Within HSE06 hybrid DFT, a La₂Fe₂O₃S₂(100) slab (space group I4/mmm) (t_film = 3.9 Å) is found to have a computed band-gap energy of 2.10 eV.

Within HSE06 hybrid DFT, Mg₂ZrO₄ (space group C2/m) is found to have a computed band-gap energy of 5.60 eV.

Within DFT-LDA, a Sc₂HfIr₂(112̄0) slab (space group P3̄m1) (t_film = 8.9 Å) (remark: doubtful: it includes the strain energy of another functional's geometry) is found to have a surface energy γ of 1.90 J m-2.

a D03 Fe₃Ge(110) slab (t_film = 4.0 Å) was studied in r2SCAN meta-GGA, where its net magnetization equals 2.18 μB/atom.

Within r2SCAN+rVV10, Nb substituting for V (6-fold site) in V3Mo3B4 (space group C2) (1 in 9) is found to have a density of states within about 0.4 eV of the Fermi energy of 0.416 states/eV per atom.

Mg3Zn18S9P2Te10 (space group Cm) (close pair) was studied in DFT-LDA, where its computed maximum bandgap in the neighbourhood of the Fermi energy equals 0.815 eV and its computed occupied-unoccupied gap equals 0.000 eV.

Ni₃In (space group P6₃/mmc) was studied in PET-OMat-S (machine-learned potential), where its volume equals 13.0 Å³/atom.

The (11-20) surface of ScTaN2 (space group P63/mmc) (6.1 Å film) was studied in DFT (PBEsol) (remark: doubtful: the gap is so narrow that the bands may be crossed or inverted), where its computed direct band gap equals 0.039 eV.

Within r2SCAN meta-GGA, a Ga₂NP(110) slab (space group Pmc2₁) (t_film = 12.1 Å) is found to have an ionization potential (IP) of 5.49 eV.

Cs8Al8AsTe15 (space group P1) was studied in r2SCAN meta-GGA, where its largest local magnetic moment (spin contribution) equals 0.403 Bohr magnetons.

Within OFR2, a Ni_Pt center (site 4 of 4) in V₂Pt₉Au (space group P4/mmm) (1 out of 18) (remark: doubtful: it includes the strain energy of another functional's geometry) is found to have an energy of substitution of 0.20 eV.

Within HSE06 hybrid DFT, As substituting for Ge in SnPtGe (space group F-43m) (1 in 8) is found to have an energy of substitution of 0.36 eV.